First-principles data

monoclinic Bi₁₇CmSb₆Se₃₆ (space group Pm) | r²SCAN+rVV10 | formation energy from the elements: -0.44 eV per atom
tetragonal Be₄Mg₃SrSi₈P₁₆ (space group P4̄) | LAK | formation energy from the elements: -0.39 eV per atom
Sr3BeO4 (space group Pbcm) | r²SCAN+rVV10 | formation energy from the elements: -2.99 eV per atom
rhombohedral CdAgCa₃As₂Te₂ (space group R3m) | r²SCAN | formation energy from the elements: -1.15 eV per atom
monoclinic FeK₆Sb₅S₁₂ (space group C2) | r²SCAN+rVV10 | formation energy from the elements: -0.86 eV per atom
monoclinic Ag₂Ge₁₃O₂₄ (space group P2₁/c) | r²SCAN | formation energy from the elements: -1.64 eV per atom
rhombohedral Ru₄Na₃O₁₂ (space group R3̄) | r²SCAN | formation energy from the elements: -1.27 eV per atom
monoclinic AlSmCaGeO₆ (space group Pc) | r²SCAN | formation energy from the elements: -3.05 eV per atom
orthorhombic SnLa₂S₅ (space group Pbam) | r²SCAN+rVV10 | formation energy from the elements: -1.82 eV per atom
Mg3Cr2F12 (space group P21212) | r²SCAN | formation energy from the elements: -3.45 eV per atom
Ta21Se4S3 (space group Cm) | r²SCAN | formation energy from the elements: -0.42 eV per atom
tetragonal VZrN (space group P4/nmm) | r²SCAN | formation energy from the elements: -1.36 eV per atom
rhombohedral ZnYPO (space group R3̄m) | r²SCAN | formation energy from the elements: -2.09 eV per atom
hexagonal Ba₂B₃C₁₅ (space group P6₃/mmc) | r²SCAN | formation energy from the elements: -0.15 eV per atom
monoclinic Ra₅Sb₄Te₃ (space group C2/m) | r²SCAN+rVV10 | formation energy from the elements: -1.34 eV per atom
orthorhombic TaCs₃Te₄ (space group Pnma) | r²SCAN+rVV10 | formation energy from the elements: -1.04 eV per atom